Calculated properties

r²SCAN+rVV10 run on free-standing GeO2 in the rutile structure (P42/mnm, (001) slab, thickness = 10 cation layers), 2×2 cell, with 4 HF taken up on each face per 78 Å² cell (remark: not checked against measurements) finished: surface stress f along the 8.81 Å cell axis (f > 0 for tension) = -0.64 N/m, surface stress ⊥ 8.81 Å cell edge (+ tensile, − compressive) = -0.64 N/m, absolute in-plane shear surface stress parallel to the 8.81 Å cell edge = 0.00 N/m